DFT results

compound  system  method  remark  electron affinity χ [eV]
Sc2Se2Te  sheet, +0.75% biaxial strain in its plane  BLYP  doubtful  4.62